Formula & Symmetry & Theory & Harmonic mean of the directional hole effective masses [m₀] \\
\hline
AlBP$_{2}$ & P3m1, #156 & GLLB-SC & 0.431 \\